Formula, Theory, Remark, low-frequency dielectric constant
Hf0.69La0.22Sc0.09O1.85 glass, DFT-r2SCAN, a learned potential made the glass, 22.913